Calculated properties

aminated monoclinic HfO2(001), with 3.8 bridging NH2 and 3.8 bridging OH per nm², reaction N-H* + Ru(tmm)(CO)3 → N-Ru(CO)3(tmm·H)* (Ru(tmm)(CO)3 = tricarbonyl(trimethylenemethane)ruthenium), 1.06 nm² cell, gas at 10 Pa
functional: transition-state theory on rev-vdW-DF2//r2SCAN+rVV10
remark: this method missed its lab check on sticking probabilities; a lower, reacted state exists; the product can fall back, so it assumes a further step that takes 1 s; the slab has a lower form; with estimated vibrations
common logarithm of the net per-site reaction rate in s⁻¹ at 150 °C, competition from other reactions ignored: -17.2
common logarithm of the net per-site reaction rate in s⁻¹ at 250 °C, competition from other reactions ignored: -16.4
common logarithm of the net per-site reaction rate in s⁻¹ at 350 °C, competition from other reactions ignored: -15.8
common logarithm of the net per-site reaction rate in s⁻¹ at 450 °C, competition from other reactions ignored: -15.4

bare Cu(110) slab, MoCl5 adsorbed on a full inhibitor layer of (dimethylamino)trimethylsilane (bound by SiMe3(NMe2) → SiC5H14N* + ½ H2; 1.9 per nm²), 1.08 nm² surface unit cell
functional: transition-state theory on rev-vdW-DF2//r2SCAN+rVV10
remark: not checked against measurements; the inhibitors move aside, over an unknown barrier; with estimated vibrations
Arrhenius activation energy for molecular desorption (400 °C): 2.60 eV
log10(k_des/s⁻¹) for molecular desorption at 250 °C: -6.7
log10(k_des/s⁻¹) for molecular desorption at 400 °C: -1.1
log10(k_des/s⁻¹) for molecular desorption at 550 °C: 2.4

amorphous MoO3 with 4.1 OH per nm² (a model of molybdenum's native oxide), tricarbonyl(trimethylenemethane)ruthenium adsorbed on a full inhibitor layer of butanethiol (bound by BuSH + OH* → C4H9S* + H2O; 4.1 per nm²), less one molecule per cell,, 1.46 nm² cell
functional: transition-state theory on HSE06-D3(BJ)//r2SCAN+rVV10
remark: not checked against measurements; one patch of a glass that a learned potential made; with estimated vibrations
Arrhenius activation energy for molecular desorption (250 °C): 0.60 eV
log10(k_des/s⁻¹) for molecular desorption at 150 °C: 10.4
log10(k_des/s⁻¹) for molecular desorption at 250 °C: 11.8
log10(k_des/s⁻¹) for molecular desorption at 350 °C: 12.7

bare W(110) slab, reaction Hf(OtBu)4 → Hf(OtBu)3* + OtBu* (Hf(OtBu)4 = tetrakis(tert-butoxo)hafnium) at a full inhibitor layer of butanethiol (bound by BuSH → C4H9S* + ½ H2; 6.1 per nm²), less one molecule per cell,, 10 Pa gas pressure, 1.48 nm² cell
functional: transition-state theory on rev-vdW-DF2//r2SCAN+rVV10
remark: not checked against measurements; a surface atom is drawn up, over an unknown barrier; from a constrained structure, not a true saddle; the reference layer relaxed to a lower form; with estimated vibrations
log10 of the forward rate constant from the adsorbed state (s⁻¹) at 250 °C: -55.7

bare (100) face of TiN, reaction SiC3H9* + Cl* → SiC2H6Cl* + CH3* at a full inhibitor layer of chlorotrimethylsilane (bound by SiMe3Cl → SiC3H9* + Cl*; 2.2 per nm²), 1.78 nm² surface unit cell
functional: r2SCAN+rVV10
remark: this method missed its lab check on layers' densities and losses
ΔE‡: 1.07 eV

bare Ru(0001), reaction C3H8ClSi* + H2O → SiMe3Cl + OH* at a full inhibitor layer of chlorotrimethylsilane (bound by SiMe3Cl → SiC3H8Cl* + ½ H2; 2.5 per nm²), 1.57 nm² cell, gas at 10 Pa
functional: transition-state theory on rev-vdW-DF2//r2SCAN+rVV10
remark: r2SCAN+rVV10 missed its lab check on layers' densities and losses; a barrierless path may exist; a higher saddle may lie on the way; includes a rearrangement of the surface; other bonds change too; some of the layer's molecules broke further as it was packed
Arrhenius activation energy of the surface reaction starting from the adsorbed state at 250 °C: 0.31 eV
log10 of the forward rate constant from the adsorbed state (s⁻¹) at 250 °C: 9.5

bare C54-TiSi2(001), (1-ethyl-1,4-cyclohexadiene)(ethylbenzene)ruthenium adsorbed, 1.57 nm² cell
functional: transition-state theory on r2SCAN+rVV10
remark: not checked against measurements; the adsorbed molecule has a nearly broken bond; the slab has a lower form
Arrhenius activation energy for molecular desorption (250 °C): 3.42 eV
log10 of the pre-exponential for desorption of the adsorbed molecule without reaction, in s⁻¹, at 250 °C: 17.9
log10(k_des/s⁻¹) for molecular desorption at 150 °C: -22.8
log10(k_des/s⁻¹) for molecular desorption at 250 °C: -15.0
log10(k_des/s⁻¹) for molecular desorption at 350 °C: -9.7
log10(k_des/s⁻¹) for molecular desorption at 450 °C: -5.9

SiOCH, modeled as methylated amorphous SiO2 with 2.8 Si-CH3 and 1.4 OH per nm², triisobutylaluminium adsorbed on a full inhibitor layer of (dimethylamino)trimethylsilane (bound by SiMe3(NMe2) + H* → SiC3H9* + C2H7N; 0.7 per nm²), 1.45 nm² surface unit cell
functional: r2SCAN+rVV10
remark: not checked against measurements; one patch of a glass that a learned potential made; the slab may have a lower form
E_ads of the molecule (negative = bound): -0.83 eV

distorted bare cubic TaN(100) surface, reaction hexyne → C6H9* + H* (by C-H scission, on the surface's metal atoms; hexyne = 3-hexyne), 1.54 nm² surface unit cell
functional: r2SCAN+rVV10
remark: a structure isn't fully relaxed; the ideal slab's distortion is peculiar to this cell
d_TS(C–H) of the bond cleaved in the reaction: 1.52 Å
lower bound for the imaginary normal-mode frequency of the first-order saddle point: 1094 cm⁻¹
zero-point energy of the transition state less that of the separated reactants: -0.13 eV

a-Si3N4 with 4.3 NH2/nm² and 4.3 NH/nm², reaction [C8H17O3P]H* + HfCl4 → [C8H17O3P]HfCl3* + HCl at a full inhibitor layer of octylphosphonic acid (bound by OctPO3H2 + NH2* → PC8H18O3* + NH3; 4.3 per nm²), less one molecule per cell,, 10 Pa gas pressure, 1.16 nm² cell
functional: transition-state theory on optB88-vdW//r2SCAN+rVV10
remark: not checked against measurements; from a constrained structure, not a true saddle; its edge-sharing tetrahedra may be unusually reactive; one patch of a glass that a learned potential made; the reference layer relaxed to a lower form; the slab has a lower form; the top may be a constrained point on the way into the layer; with estimated vibrations
Arrhenius activation energy of the surface reaction starting from the adsorbed state at 250 °C: 0.27 eV
log10 of the forward rate constant from the adsorbed state (s⁻¹) at 250 °C: 9.5
log10 of the reaction probability at 250 °C: -3.3

amorphous Al2O3 with 7.2 OH per nm², reaction O-H* + MoO2Cl2 → O-MoO2Cl* + HCl at a full inhibitor layer of acetylacetone (enol) (bound by Hacac + OH* → C5H7O2* + H2O; 3.6 per nm²), less one molecule per cell,, 1.11 nm² cell, gas at 10 Pa
functional: transition-state theory on optB88-vdW//r2SCAN+rVV10
remark: not checked against measurements; from a constrained structure, not a true saddle; one patch of a glass that a learned potential made; the slab has a lower form; the top may be a constrained point on the way into the layer; with estimated vibrations
common logarithm of the net per-site reaction rate in s⁻¹ at 250 °C, competition from other reactions ignored: 0.3
common logarithm of the net per-site reaction rate in s⁻¹ at 400 °C, competition from other reactions ignored: 0.0
common logarithm of the net per-site reaction rate in s⁻¹ at 550 °C, competition from other reactions ignored: -0.2

amorphous InGaZnO4 with 6.9 OH per nm², reaction O-H* + Hf(OtBu)4 → O-Hf(OtBu)3* + tBuOH (Hf(OtBu)4 = tetrakis(tert-butoxo)hafnium), 2.33 nm² cell
functional: optB88-vdW//r2SCAN+rVV10
remark: r2SCAN+rVV10 missed its lab check on barriers; one patch of a glass that a learned potential made; the slab has a lower form
ΔE‡ relative to the separated reactants: -2.70 eV